Computed values

When the elementary step Al(CH3O)Cl* + * → Al(CH3O)* + Cl* on Al3Ta(110) with Al termination is calculated with r2SCAN+rVV10//rev-vdW-DF2 (remark: the same calculation in rev-vdW-DF2 missed its lab check; the top lies below the separated reactants or products), the transition-state energy relative to the adsorbed reactant is 0.88 eV.
When the reaction SiCl2OCH(CH3)2* → CH3CH(CH3)O* + SiCl2* on Si-terminated C49-TiSi2(021) (axes a < c < b) is calculated with optB88-vdW//rev-vdW-DF2 (remark: the same calculation in rev-vdW-DF2 missed its lab check), the transition-state energy relative to the adsorbed reactant is 0.59 eV.
We ran optB88-vdW//rev-vdW-DF2 on the reaction Al(C2H5)2(EtCp)* → Al(C2H5)(EtCp)* + C2H5* on Al/Ni-terminated NiAl(110) (remark: the same calculation in rev-vdW-DF2 missed its lab check; a bond is so stretched that an adsorbate may be little more than its pieces; the path may not begin at the reactant's pose) and found that its transition-state energy relative to the adsorbed reactant is 0.06 eV.
We ran RPBE//rev-vdW-DF2 on the reaction RuCp(CO)2* → Ru(CO)2* + (Cp)* on Ru(0001) (remark: a much lower path may exist; DFT didn't follow the whole path) and found that its transition-state energy relative to the adsorbed reactant is 1.23 eV.
When cyclo[CCHCHCHCH]_ads → cyclo[CCCHCHCH]_ads + H_ads at the Al/Rh-terminated RhAl(110) surface is calculated with RPBE//rev-vdW-DF2, the transition-state energy relative to the adsorbed reactant is 0.49 eV.
When the reaction Ni(iPr-dad)2* → Ni(CH3CH(CH3)NCHCNCH(CH3)CH3)(iPr-dad)* + H* on Si-terminated NiSi2(111) (iPr-dad: 1,4-diisopropyl-1,4-diazabutadiene) is calculated with RPBE//rev-vdW-DF2 (remark: the reactant is unbound in this method, so this means little), the transition-state energy relative to the adsorbed reactant is 1.23 eV.
When the reaction SiCl3CH2CHCH2* → SiCl2CH2CHCH2* + Cl* on Si-terminated CoSi2(111) is calculated with r2SCAN+rVV10//rev-vdW-DF2 (remark: the same calculation in rev-vdW-DF2 missed its lab check), the transition-state energy relative to the adsorbed reactant is 1.06 eV and the energy of the activated complex relative to the reactant in the gas phase is 0.18 eV.
When the reaction CH2CC* → CHCC* + H* on Rh(211) is calculated with RPBE//rev-vdW-DF2, the transition-state energy relative to the adsorbed reactant is 1.05 eV.
When NH3* → NH2* + H* on Mo(110) precovered with 1.8 CH2CHCH2/nm² (periodic surface cell of 1.12 square nanometres) is calculated with r2SCAN+rVV10//rev-vdW-DF2 (remark: the same calculation in rev-vdW-DF2 missed its lab check on clean surfaces' barriers), the transition-state energy relative to the adsorbed reactant is 0.67 eV, the reverse activation energy relative to the separately adsorbed products is 1.75 eV and the transition-state energy relative to that on the clean surface, both referenced to the gas phase is 0.05 eV.
We ran optB88-vdW//rev-vdW-DF2 on splitting of surface-bound SiCl2OC(CH3)(CHC(CH3)(O)) into acac* and SiCl2* on the Ni/Si-terminated (111) facet of NiSi (acac: acetylacetonate) (remark: the same calculation in rev-vdW-DF2 missed its lab check; the surface itself rearranges) and found that its transition-state energy relative to the adsorbed reactant is 1.06 eV.
We ran RPBE//rev-vdW-DF2 on PH2(ads) → PH(ads) + H(ads) on CoAl(110) with mixed Al/Co termination and found that its transition-state energy relative to the adsorbed reactant is 0.31 eV.
We ran RPBE//rev-vdW-DF2 on the reaction ScCl* → Sc* + Cl* on Al/Sc-terminated Al3Sc(111) precovered with 13.8 Al per nm² (periodic surface cell of 1.16 square nanometres) and found that its transition-state energy relative to the adsorbed reactant is 1.60 eV, its reverse activation energy relative to the separately adsorbed products is 0.07 eV and its transition-state energy relative to that on the clean surface, both referenced to the gas phase is 0.71 eV.
When the reaction CH2OH* → CH2* + OH* on Mo/N-terminated β-Mo2N(001) is calculated with RPBE//rev-vdW-DF2 (remark: the program warned about an electronic state), the transition-state energy relative to the adsorbed reactant is 0.57 eV.
When the reaction AlBrI2* → AlI2* + Br* on Al-terminated γ-TiAl(110) is calculated with RPBE//rev-vdW-DF2, the transition-state energy relative to the adsorbed reactant is 0.07 eV and the energy of the activated complex relative to the reactant in the gas phase is -1.23 eV.
We ran RPBE//rev-vdW-DF2 on the reaction SiClCH3* → SiCH3* + Cl* on Si-terminated ZrSi2(021) (axes c < a < b) and found that its transition-state energy relative to the adsorbed reactant is 0.49 eV.
We ran r2SCAN+rVV10//rev-vdW-DF2 on the elementary step SiH3I* + * → SiH2I* + H* on Mo3Si(110) with Si termination (remark: the same calculation in rev-vdW-DF2 missed its lab check; it probably has a faster way to split; the top lies below the separated reactants or products) and found that its transition-state energy relative to the adsorbed reactant is 0.17 eV and its energy of the activated complex relative to the reactant in the gas phase is -1.67 eV.